Calculated properties

quartz (SiO2) in P3221, no. 154, (O_i + O_i) complex, charge +1, spin 1/2, about C2 symmetry, nucleus: O with 1 O at 1.16 Å, part of the defect and with the most spin, mean of 2 alike by HSE => ¹⁷O principal hyperfine coupling constant (smallest in magnitude) 44.2 MHz, ¹⁷O principal hyperfine coupling constant (middle by magnitude) 64.2 MHz, oxygen-17 hyperfine interaction tensor eigenvalue farthest from zero -220 MHz, core-polarization contribution to the ¹⁷O isotropic hyperfine coupling constant 82.2 MHz
monoclinic HfO2 in P21/c, no. 14, Ru_i center, charge +1, spin 1/2, about Ci symmetry, nucleus: O with 4 Hf at 2.13 to 2.28 Å, 3.37 Å from the atom with the most spin, mean of 2 alike by HSE => ¹⁷O principal hyperfine coupling constant (smallest in magnitude) -0.70 MHz, ¹⁷O principal hyperfine coupling constant (middle by magnitude) -0.74 MHz, oxygen-17 hyperfine interaction tensor eigenvalue farthest from zero -2.71 MHz, core-polarization contribution to the ¹⁷O isotropic hyperfine coupling constant 0.33 MHz